DFT results

transition-state theory on r2SCAN+rVV10 (no better than guessing on published processes) run on bare NiSi(010), in the setting Pnma, whose b is the shortest axis versus methylated amorphous SiO2 (a model of SiOCH), with 2.8 Si-CH3 and 1.4 OH per nm², initial uptake of bis(ethylcyclopentadienyl)ruthenium with no inhibitor, precursor at 10 Pa (remark: this method missed its lab check on sticking probabilities; first steps on ideal surfaces, not a film's selectivity; one patch of a glass that a learned potential made; the slab has a lower form; the slab may have a lower form; this approach missed its lab check on selectivity; uptake on NiSi(010) may be too high; uptake on SiOCH may be too high) finished: log10(rate on NiSi(010) / rate on SiOCH) at 250 °C = 18.6, log10(rate on NiSi(010) / rate on SiOCH) at 350 °C = 15.6